Computed values

[r²SCAN+rVV10] TaCI [C2/m]: mean atomic volume = 19 Å^3/atom
[r²SCAN+U] Cs₂KCeI₆ [#225] (remark: the magnetic order is undecided): magnetization M = 0.1 μB/atom
[r²SCAN+rVV10] Sr₃Zn₂Sn₂N₆ [#166]: heat of formation = -0.5 eV/atom
[r²SCAN+D4] ZrCl₃ [#12]: magnetization M = 0.0 μB/atom